* Y8IrZn2 (P-1, triclinic), neutral native Ir interstitial, 33-site supercell: DFT (r2SCAN) maximum atomic displacement in the host lattice 1.971 Å